DFT results

Task: estimate the HSE06 result for the (101) surface of V8W (I4/mmm) (film 5.7 angstroms in thickness).
Answer: density of states within about 0.2 eV of the Fermi level 0.780 states/eV per atom